Simulation summary

Calculations on the reaction Ru(EtCp)2 → Ru(EtCp)* + EtCp* (Ru(EtCp)2 = bis(ethylcyclopentadienyl)ruthenium) at a full inhibitor layer of aniline (bound by aniline → C6H6N* + ½ H2; 3.3 per nm²) on bare Ru(10-10) (0.92 nm² cell, gas at 10 Pa) with transition-state theory on rev-vdW-DF2//r2SCAN+rVV10 (remark: not checked against measurements; crowded by its periodic images; from a constrained structure, not a true saddle; its electronic state is in doubt; r2SCAN+rVV10's magnetism here may be an artefact; the inhibitors move aside, over an unknown barrier; with estimated vibrations) yield a log10 of the rate constant from the adsorbed state in s⁻¹ at 250 °C of -39.1.
With transition-state theory on ωB97M-V//r2SCAN+rVV10, we obtain for the reaction O-[C10H23Si]* + MoO2Cl2 → O-MoOCl2(O[C10H23Si])* at a full inhibitor layer of (dimethylamino)dimethyl(octyl)silane (bound by SiMe2(nOct)(NMe2) + H* → SiC10H23* + C2H7N; 2.8 per nm²) on amorphous SiO2 with 4.1 OH per nm² (1.45 nm² cell, gas at 10 Pa) (remark: not checked against measurements; an unconfirmed saddle; one patch of a glass that a learned potential made; the slab has a lower form; with estimated vibrations) a log10 of the rate constant from the adsorbed state in s⁻¹ at 400 °C of -3.2.
Calculations on the reaction O-[C6H12BO2]* + Hf(NMe2)4 → O-Hf(NMe2)3* + [C6H12BO2]NMe2 (Hf(NMe2)4 = tetrakis(dimethylamido)hafnium) at a full inhibitor layer of pinacolborane (bound by HBpin + H* → BC6H12O2* + H2; 3.3 per nm²) on amorphous HfO₂ surface with an OH density of 6.7 nm⁻² (1.19 nm² cell, gas at 10 Pa) with transition-state theory on rev-vdW-DF2//r2SCAN+rVV10 (remark: not checked against measurements; from a constrained structure, not a true saddle; one patch of a glass that a learned potential made; with estimated vibrations) yield a log10 of the rate constant from the adsorbed state in s⁻¹ at 250 °C of -60.5.
Calculations on the reaction O-H* + Ru(EtCp)(dmpd) → O-Ru(dmpd)* + EtCpH (Ru(EtCp)(dmpd) = (2,4-dimethylpentadienyl)(ethylcyclopentadienyl)ruthenium) on Cu₂O(100) with 5.6 bridging OH per 100 Å² (model for the native oxide on copper) (1.43 nm² cell, gas at 10 Pa) with transition-state theory on HSE06-D3(BJ)//r2SCAN+rVV10 (remark: r2SCAN+rVV10 missed its lab check on sticking probabilities; a higher saddle may lie on the way; crowded by its periodic images) yield a log10 of the rate constant from the adsorbed state in s⁻¹ at 250 °C of -6.9.
Calculations on the reaction [C6H5S]* + Ru(tmm)(CO)3 → [C6H5S]Ru(tmm)(CO)2* + CO (Ru(tmm)(CO)3 = tricarbonyl(trimethylenemethane)ruthenium) at a full inhibitor layer of benzenethiol (bound by PhSH → C6H5S* + ½ H2; 5.4 per nm²) on bare Cu(111) surface (1.48 nm² cell, gas at 10 Pa) with transition-state theory on optB88-vdW//r2SCAN+rVV10 (remark: not checked against measurements; from a constrained structure, not a true saddle; with estimated vibrations) yield a log10 of the rate constant from the adsorbed state in s⁻¹ at 250 °C of -81.0.
Calculations on the reaction O-H* + Hf(MeCp)2Me2 → O-Hf(MeCp)Me2* + MeCpH (Hf(MeCp)2Me2 = dimethylbis(methylcyclopentadienyl)hafnium) on amorphous MoO₃ with 4.1 OH/nm² (model of the native oxide on Mo) (1.46 nm² cell, gas at 10 Pa) with transition-state theory on HSE06-D3(BJ)//r2SCAN+rVV10 (remark: r2SCAN+rVV10 missed its lab check on sticking probabilities; an upper limit; from a constrained structure, not a true saddle; one patch of a glass that a learned potential made; with estimated vibrations) yield a log10 of the rate constant from the adsorbed state in s⁻¹ at 250 °C of -0.3.
With transition-state theory on optB88-vdW//r2SCAN+rVV10, we obtain for the reaction Ru(chd)(CO)3 → RuC9H8O3* (in which its C bonds to the surface's N; Ru(chd)(CO)3 = tricarbonyl(1,3-cyclohexadiene)ruthenium) on distorted cubic TaN(100), bare (1.54 nm² cell, gas at 10 Pa) (remark: r2SCAN+rVV10 missed its lab check on sticking probabilities; a structure isn't fully relaxed; its electronic state is in doubt; the ideal slab's distortion is peculiar to this cell; with estimated vibrations) a log10 of the rate constant from the adsorbed state in s⁻¹ at 250 °C of 2.0.
Calculations on the reaction MoCl5 → MoCl4* + Cl* at a full inhibitor layer of butanethiol (bound by BuSH → C4H9S* + ½ H2; 5.0 per nm²) on (110) face of molybdenum with a half monolayer of atomic oxygen adsorbed in threefold hollow positions (2×1 periodicity) (1.82 nm² cell, gas at 10 Pa) with transition-state theory on rev-vdW-DF2//r2SCAN+rVV10 (remark: not checked against measurements; each molecule is taken to wait as the bound ion; from a constrained structure, not a true saddle; the adsorbed precursor is ionized, so this holds only at about one per cell; with estimated vibrations) yield a log10 of the rate constant from the adsorbed state in s⁻¹ at 400 °C of -8.1.
Calculations on the reaction Ru(C5H5)(CO)2* + H2 → RuH(CO)2* + CpH on amorphous TiO₂ (4.1 OH nm⁻²) after the ligand exchange O-H* + RuCpEt(CO)2 → O-Ru(C₅H₅)(CO)₂* + C₂H₆ (1.46 nm² cell, gas at 10 Pa) with transition-state theory on HSE06-D3(BJ)//r2SCAN+rVV10 (remark: not checked against measurements; its electronic state is in doubt; one patch of a glass that a learned potential made; with estimated vibrations) yield a log10 of the rate constant from the adsorbed state in s⁻¹ at 250 °C of -10.4.
With transition-state theory on rev-vdW-DF2//r2SCAN+rVV10, we obtain for the reaction [C5H14NSi]* + Si(OH)(OtBu)3 → OH* + [C5H14NSi]Si(OtBu)3* (Si(OH)(OtBu)3 = tris(tert-butoxy)(hydroxy)silane) at a full inhibitor layer of (dimethylamino)trimethylsilane (bound by SiMe3(NMe2) → SiC5H14N* + ½ H2; 2.0 per nm²) on bare W(110) surface (1.48 nm² cell, gas at 10 Pa) (remark: not checked against measurements; from a constrained structure, not a true saddle; with estimated vibrations) a log10 of the rate constant from the adsorbed state in s⁻¹ at 250 °C of -31.2.
With transition-state theory on optB88-vdW//r2SCAN+rVV10, we obtain for the reaction Ti(NMe2)4 → Ti(NMe2)3* + NMe2* (Ti(NMe2)4 = tetrakis(dimethylamido)titanium) on OH-terminated disordered RuO₂ layer on Ru(0001) at 3.8 OH/nm², modelling native ruthenium oxide (1.57 nm² cell, gas at 10 Pa) (remark: r2SCAN+rVV10 missed its lab check on sticking probabilities; includes a change of the surface's moments; includes a rearrangement of the surface; its electronic state is in doubt; one patch of a glass that a learned potential made; other bonds change too; with estimated vibrations) a log10 of the rate constant from the adsorbed state in s⁻¹ at 250 °C of -1.9.
With transition-state theory on rev-vdW-DF2//r2SCAN+rVV10, we obtain for the reaction Ru(cymene)(chd) → C16H21Ru* + H* (by C-H scission; Ru(cymene)(chd) = (1,3-cyclohexadiene)(p-cymene)ruthenium) on TiN(111) ending in a complete oxygen layer at the would-be nitrogen sites, with every third O atom bonded to H (0.93 nm² cell, gas at 10 Pa) (remark: this method missed its lab check on sticking probabilities; crowded by its periodic images; with estimated vibrations) a log10 of the rate constant from the adsorbed state in s⁻¹ at 250 °C of -14.2.